formula; case; method; maximum attractive force on the departing Cl atom [eV/Å]; upward displacement of the Cl atom at maximum force [angstrom]; polar emission angle as the Cl comes clear of the surface [deg]; in-plane Ek of the Cl recoil as it escapes the surface [eV]; Ek(slab) when the Cl gets clear of the surface [eV]; largest displacement of any substrate atom when the chlorine atom breaks free of the surface [angstrom]
pristine Ge(100) in the p(2×2) buckled-dimer reconstruction after an uptake of 1.6 HCl nm⁻²; recoil ejection of Cl from the surface, 4.036 eV Cl recoil perpendicular to and away from the surface, outermost site, 1 Cl–Ge surface bond, cell area 1.28 nm², 0 K, one run; r2SCAN molecular dynamics; 2.17; 0.58; 18; 0.06; 0.13; 0.39